Computed values

A15 AuV3, biaxially strained by +1.2% in the (001) plane | HSE06 hybrid DFT (remark: without LO-TO splitting) | highest Γ-point phonon frequency 273 1/cm
tetragonal Bi4Al3Ga (P-4m2), constrained to the GaAl3Sb4 lattice | HSE06 hybrid DFT | calculated band gap 0.44 eV
trigonal Ag2SrBaP2 (P-3m1), -3.6% biaxial strain in (0001), no Poisson relaxation | PBEsol+SOC | E(ε) − E(0) 38.08 meV/atom | mean biaxial stress (tension positive) -7.677 GPa
trigonal AlCdRbBr6 (P312) | r2SCAN meta-GGA (remark: doubtful) | hole effective mass (harmonic mean over directions) 2.135 m_e
rhombohedral Zn5HgCdS7 (R3m) | HSE06 hybrid DFT | cell volume per atom 21.5 Å3/atom
monoclinic CdBaLi2Sb2 (C2/m) | AM05 (remark: doubtful: the cell is unstable against strain in DFT) | Hill shear modulus 20.03 GPa | Hill-averaged Young's modulus 49.89 GPa | polycrystalline Poisson's ratio ν (Hill average) 0.245 | longitudinal wave velocity of the polycrystalline aggregate 3.295 km s⁻¹ | v_t (polycrystal) 1.914 km s⁻¹ | Debye temperature from elastic wave velocities 214.3 K
orthorhombic BeRbCl3 (Cmc2_1), ε = +2.4% along [001], all other strain components zero | DFT (PBEsol) | E(ε) − E(0) 1.654 meV/atom | stress along the uniaxial loading direction (positive for tension) 0.786 GPa
HfAuSn (F-43m) | PET-OMat-S (machine-learned potential) | bulk elastic modulus 103 GPa
tetragonal Ga6InAs7 (I-4m2) | HSE06 hybrid DFT | calculated smallest valence-to-conduction band gap at the same k-point 1.146 eV
rhombohedral Al5AsSb4 (R3m), [0001], [11-20] shear strain component = +1.5% | DFT-LDA | calculated smallest valence-to-conduction band gap at the same k-point 0.354 eV
BaYAu2 (P4/mmm) | MS-B86bl | mean Fermi velocity ⟨v_F⟩ 4.730 10⁵ m/s
GaBr2 (C2/m) | HSE06+D3(BJ) | cell volume per atom 31.2 Å3/atom
monoclinic Ge2Te5 (C2/m) | r2SCAN meta-GGA | mean Ge-site bond distance (CN = 3) 2.741 Å
MgHgO2 (P63/mmc) | DFT (PBEsol) (remark: doubtful) | average electron effective mass 0.46 m_e
Cu2NiI4 (I-42m) | r2SCAN meta-GGA | cell volume per atom 29.9 Å3/atom
hexagonal LiKTe (P-6m2) | r2SCAN meta-GGA | formation energy from the elements -1.20 eV atom⁻¹
orthorhombic Cr4N (Cmmm), at a pressure of 7.5 GPa | DFT (PBEsol) (remark: without LO-TO splitting) | highest Γ-point phonon frequency 683 1/cm
tetragonal In2AgAsSe2 (I-4m2) | MS0 | cell volume per atom 28.3 Å3/atom
tetragonal AgScSe2 (P-42_1m) | r2SCAN meta-GGA | lattice constant a 6.584 Å | c 4.053 Å | density 5.874 g/cm3 | average nearest-neighbor distance 2.664 Å [expt.: AgScSe2 (orthorhombic, AgErSe2 type, P212121): density 5.33 g/cm³ (X-ray density)]
orthorhombic Mo2TiWTe8 (Pmm2) | DFT (PBEsol) | calculated band gap 0.00 eV
Ag2ZnBr4 (I-4) | DFT-LDA | cell volume per atom 26.1 Å3/atom
trigonal CuAuCo (P3m1), biaxially strained by +1% in the (11-20) plane | MACE-MPA-0 (machine-learned potential) | E(ε) − E(0) 1.883 meV/atom | mean biaxial stress (tension positive) 2.138 GPa
monoclinic In2B2PSbAs2 (Pm) | HSE06 hybrid DFT (remark: doubtful: it relaxed to a cell whose proportions differ from the given one's by over 8%) | formation energy from the elements 0.18 eV atom⁻¹
tetragonal Ga2Cd3MgCa6 (I4mm) | DFT (PBEsol) | electronic DOS in a window of about ±0.4 eV centered on the Fermi energy 0.594 states/eV per atom | Hill shear modulus 24.50 GPa | Hill-averaged Young's modulus 59.82 GPa | elastic constant C11 73.83 GPa | elastic constant C12 6.96 GPa | elastic constant C13 27.21 GPa